Simulation summary

formula & symmetry & system & functional & remark & result \\
\hline
In2Ga4P3Sb3 & P3m1 & neutral In vacancy (next to 3 P and 1 Sb), 48-atom cell & r2SCAN+rVV10 & doubtful & M$_{tot}$ per cell 0.368 μB; max. atomic spin moment m$_s$ 0.061 μB \\
trigonal Ba$_2$Rh & P$\bar{3}$m1 & neutral Ba vacancy (VBa), 27-atom cell & r2SCAN & - & DOS within ~0.4 eV of E$_F$ 0.792 states/eV per atom \\
tetragonal Ge$_3$Si$_2$C & I$\bar{4}$m2 & - & r2SCAN+D3(BJ) & - & DOS within ~0.2 eV of E$_F$ 0.023 states/eV per atom \\
(110)-oriented tetragonal Rh$_2$ZnGe surface & P4/mmm & 8.5 Å film & r2SCAN & - & work function φ 4.79 eV \\
(100)-oriented orthorhombic MgHg$_4$STe$_4$ surface & Imm2 & 9.1 Å film & HSE06 & - & calculated energy band gap 1.16 eV \\
MnSeTe & P3m1 & sheet, 2 layers & HSE06 & - & DOS within ~0.2 eV of E$_F$ 0.350 states/eV per atom; spin polarization ratio near the Fermi energy 76.38 %; max. atomic spin moment m$_s$ 3.942 μB \\
(100)-oriented tetragonal EuFCl surface & P4/nmm & 10.1 Å film & r2SCAN & - & total magnetic moment per atom 2.33 μ_B/atom \\
(110)-oriented tetragonal CaMgYZn surface & P4mm & 10.1 Å film & r2SCAN & - & DOS within ~0.2 eV of E$_F$ 0.742 states/eV per atom \\
orthorhombic Zn$_3$V$_2$O$_8$ & Cmce & P replacing Zn (P$_{Zn}$) (site 1 of 2), 1 in 6 & r2SCAN+D3(BJ)-ATM & - & substitutional energy 2.61 eV \\
orthorhombic Ti$_3$SiO$_8$ & Immm & - & MACE-MPA-0 (machine-learned potential) & - & formation enthalpy -3.04 eV per atom \\
tetragonal HfTaN & P4/nmm & Bi replacing Ta (BiTa), 1 in 8 & PET-OMAD-S (machine-learned potential) & - & substitutional energy 2.09 eV \\
monoclinic Mg$_3$GeSi$_4$N$_8$ & C2 & neutral Mg vacancy (VMg) (site 2 of 2), 32-atom cell & r2SCAN+rVV10 & - & calculated largest energy gap near the Fermi level 1.214 eV; calculated energy gap between occupied and unoccupied states 1.214 eV \\
hexagonal TaCu$_2$ & P6/mmm & Nb replacing Ta (NbTa), 1 in 12 & r2SCAN+SOC & - & DOS within ~0.4 eV of E$_F$ 0.322 states/eV per atom \\
tetragonal Ti$_4$Pt$_5$Zn & P4/mmm & - & r2SCAN+SOC & - & DOS within ~0.2 eV of E$_F$ 0.886 states/eV per atom \\
YCo2Ge2 & P4/nmm & - & HSE06 & - & calculated energy band gap 0.00 eV \\
(110)-oriented orthorhombic MgVO$_3$ surface & Cmcm & 18.6 Å film & r2SCAN & - & CBM depth below vacuum 3.11 eV \\
cubic TiNb$_2$Mo & Fm$\bar{3}$m & Sn replacing Nb (SnNb), 1 in 32 & HSE06 & - & substitutional energy -1.38 eV \\
Pt3AuZn2 & P4/mmm & (110) surface, 10.1 Å film & r2SCAN & - & work function φ 5.02 eV \\
rhombohedral BaMgPdAl & R3m & - & PBEsol & - & C$_{13}$ 22.02 GPa; C$_{33}$ 47.06 GPa; C$_{44}$ 11.28 GPa; ν (Hill average) 0.317; aggregate compressional wave velocity V$_P$ 3.627 km/s; S-wave velocity of the polycrystalline material 1.878 km/s \\
(110)-oriented tetragonal Ti$_3$WCo$_2$ surface & P4/mmm & 8.6 Å film & HSE06 & - & calculated energy band gap 0.00 eV \\
monoclinic CrMnSe$_4$ & P2/m & sheet, 2 layers & optPBE-vdW & - & calculated energy band gap 0.00 eV \\
YAP (YAlO$_3$) & - & Cr replacing Al (CrAl), 1 in 8 & r2SCAN & - & M$_{tot}$ per cell 3 μB; max. atomic spin moment m$_s$ 2.499 μB \\
trigonal Mg$_3$Sc$_9$O$_2$ & P$\bar{3}$m1 & Cd replacing Mg (CdMg) (site 2 of 2), 1 in 6 & PBEsol & - & DOS within ~0.4 eV of E$_F$ 0.963 states/eV per atom \\
L12 PdCu3 & Pm-3m & - & PBEsol & - & DOS within ~0.4 eV of E$_F$ 0.398 states/eV per atom \\
(001)-oriented cubic CaIrP surface & P2$_1$3 & 12.3 Å film & HSE12s & doubtful: it includes the strain energy of another functional's geometry & γ$_{surf}$ 1.49 J/m^2 \\
(110)-oriented cubic Ba$_2$CaRuO$_6$ surface & Fm$\bar{3}$m & 5.9 Å film & r2SCAN & not the ground state & E$_{vac}$ − E$_{VBM}$ 4.12 eV \\
tetragonal ZrTaCoSi$_2$ & I$\bar{4}$m2 & - & HSE06 & - & DOS within ~0.2 eV of E$_F$ 0.335 states/eV per atom; spin polarization ratio near the Fermi energy 11.09 %; max. atomic spin moment m$_s$ 1.874 μB \\
(110)-oriented cubic CoV surface & Pm$\bar{3}$m & 8.1 Å film & SevenNet-l3i5 (machine-learned potential) & - & γ$_{surf}$ 2.41 J/m^2 \\
trigonal AlGeP & P3m1 & In replacing Ge (InGe) (next to 1 Al and 3 Ge), 1 in 8 & r2SCAN & - & substitutional energy 1.17 eV \\
(0001)-oriented trigonal Mn$_2$Ga$_2$Sn surface & P$\bar{3}$m1 & 9.9 Å film & LDA & - & DOS within ~0.2 eV of E$_F$ 0.844 states/eV per atom; spin polarization ratio near the Fermi energy -45.67 %; max. atomic spin moment m$_s$ 2.543 μB \\
trigonal Zr$_2$TiS$_6$ & P$\bar{3}$m1 & N replacing S (NS) (site 2 of 3), 1 in 24 & r2SCAN+D3(BJ) & - & length of lattice vector a 3.578 angstrom; cell length c 17.15 angstrom; mean dopant-site bond length (CN = 3) 2.063 angstrom; change in average atomic volume -2.004 % \\
(11$\bar{2}$0)-oriented rhombohedral ScPt$_4$Al$_3$ surface & R$\bar{3}$m & 4.3 Å film & PBEsol & - & work function φ 4.42 eV \\